First-principles data

the (101) Pt2Pd3Cu surface [P4/mmm] (film thickness 10.7 Å) was studied in HSE12s, where its theoretical band gap equals 0.00 eV.